First-principles data

LDA run on Ge2CO2 (I-4m2), sheet, 4 layers (remark: doubtful) finished: hole mass (harmonic mean over directions) = 0.507 m_e
LDA run on orthorhombic germanium monosulfide (No. 62), two-dimensional (2D) nanosheet, 3-layer (remark: doubtful) finished: hole mass (harmonic mean over directions) = 2.115 m_e
PBE+D3(BJ) run on InGa2Al2P5 (Pm) finished: hole mass (harmonic mean over directions) = 0.287 m_e
PBEsol run on ordered AlP0.5As0.5 (No. 160) finished: hole mass (harmonic mean over directions) = 0.277 m_e, shear modulus (Hill average) = 42.30 GPa, Young's modulus (Hill average) = 107.7 GPa, elastic constant C11 = 143.9 GPa, elastic constant C12 = 51.39 GPa